First-principles data

Pb4Sn2S3Se3 (space group Pmm2) was studied in r2SCAN, where its lattice constant a equals 4.253 Å, its b lattice parameter equals 6.025 Å and its c-axis lattice parameter equals 12.83 Å.
Within rev-vdW-DF2, monoclinic PdGeS4 (space group P2/m, No. 10) is found to have a DOS near EF (about ±0.4 eV) of 0.135 states/eV per atom.
The point defect S_{Te} (site 5 of 6) in triclinic Mg3CdZn2Te6 (space group P1, No. 1) (1 in 24) was studied in HSE06, where its substitution energy equals -0.70 eV.
The point defect Ni_{Fe} (site 1 of 3) in rhombohedral W2Fe3Al2 (space group R3m, No. 160) (1 in 12) was studied in PBEsol (remark: doubtful), where its total magnetization of the cell equals 0.458 Bohr magnetons and its maximum atom-resolved spin moment equals 0.078 Bohr magnetons.
Within WC, the (100) surface of Au2Ag3In2 (space group C2/m) (9.6 Å film) (remark: doubtful: it includes the strain energy of another functional's geometry) is found to have a surface energy per unit area of 0.90 J m⁻².
the tetragonal MoRh2Zn (110) surface (space group P4/mmm, No. 123) (3.9 Å film) was studied in r2SCAN, where its surface energy per unit area equals 2.43 J m⁻².
The point defect Ti_{Hf} in tetragonal HfNi2Si2 (space group P4/nmm, No. 129) (1 in 8) was studied in HISS, where its DOS near EF (about ±0.4 eV) equals 0.301 states/eV per atom.
Within r²SCAN+rVV10, the point defect Pb_{Al} in cubic Cr3Al (space group Pm-3n, No. 223) (1 in 8) (remark: doubtful: it includes the strain energy of another functional's geometry) is found to have a substitution energy of 2.97 eV.